Simulation summary

| Crystal | Space group | Case | Method | Result |
|---|---|---|---|---|
| MnOSe | Pnma | at 600 K | r²SCAN+rVV10 | frequency below which phonons contribute 50% of κL 68 cm-1; frequency below which phonons contribute 90% of κL 135 cm-1 |
| BaCaMgP2 | #36 | - | r²SCAN+rVV10 | spontaneous polarization 18.8 μC cm⁻²; upper bound on the polarization switching barrier 51.6 meV/atom; upper bound to the double-well depth of the polar distortion 51.6 meV/atom; upper bound on the ideal switching field 27.2 MV/cm; nonpolar reference energy per atom above the polar state 51.6 meV/atom |
| Ag(O2)2F | #12 | - | r²SCAN+rVV10 and HSE06 | position of the strongest infrared absorption band 563 cm-1; highest infrared intensity among the vibrational modes 133 km/mol; infrared intensity sum 197 km/mol; largest ωLO among the polar modes 1488 cm-1 |
| Mg2RhIrO8 | #65 | - | DFT (r2SCAN) | vibrational Helmholtz energy A_vib at 50 K 75 meV/atom; vibrational Helmholtz energy A_vib at 100 K 74 meV/atom; vibrational Helmholtz energy A_vib at 200 K 67 meV/atom; vibrational Helmholtz energy A_vib at 298 K 54 meV/atom; vibrational Helmholtz energy A_vib at 600 K -21 meV/atom; vibrational Helmholtz energy A_vib at 1000 K -174 meV/atom |